DFT results

| Formula | Space group | Case | measured | Theory | Result |
|---|---|---|---|---|---|
| NiAs-type magnesium telluride | P63/mmc | +4.5% biaxial strain in the (0001) plane | unstrained MgTe (zincblende, F-43m): band gap = 3.4 eV (direct, low temperature) | M06-SX | calculated smallest direct gap 2.003 eV; hole mass (harmonic mean over directions) 0.285 m_e; energy relative to the unstrained cell 33.49 meV/atom; mean in-plane stress, positive in tension 4.324 GPa |
| ordered Hf0.25Zr0.5Ti0.25O2 | I4/mmm | - | - | evGW0@r2SCAN | calculated band gap 3.49 eV |
| Y2Sr2O5 | P4/mmm | - | - | GGA-PBEsol | mean electron mass 0.37 m_e |
| In5N2Sb3 | Imm2 | - | - | PET-OMAD-S (machine-learned potential) | bulk modulus 61 GPa |
| ordered Cd0.25Mg0.5Zn0.25S | P3m1 | P3m1 order with 10% unlike pairs | - | r²SCAN | energy relative to the P3m1 order with 20% unlike pairs 1.020 meV/atom |
| Cu2ZnSiS4 (copper zinc silicon sulfide) | Pmn21 | - | optical gap = 3.25 eV (orthorhombic wurtz-stannite, optical band edge) | r2SCAN0 | calculated band gap 3.69 eV |
| willemite-II Si3N4 | I-43d | +1.5% biaxial strain in the (001) plane | - | r²SCAN | energy relative to the unstrained cell 5.144 meV/atom; mean in-plane stress, positive in tension 6.064 GPa |
| HgCdOTe | P-4 | - | - | r²SCAN | calculated band gap 0.00 eV |
| TaLuN2O | P4mm | at 10 GPa | - | MACE-MPA-0 (machine-learned potential) | volume 12.9 Å³/atom |
| Ir4TiGe3 | I4/mmm | - | - | HISS | density of states within about 0.2 eV of the Fermi level 0.474 states/eV per atom |
| VPtSe3Te | Cm | +2% biaxial strain in the (100) plane | - | HSE06+D3(BJ) | largest spin moment on one atom 1.406 μB |
| Li3Ru2Y | P6/mmm | - | - | GGA-PBEsol | energy of formation 0.16 eV/atom |